First-principles data

HfSe3 (hafnium triselenide) [P2_1/m] | r2SCAN+rVV10 | volume 23.6 Å³/atom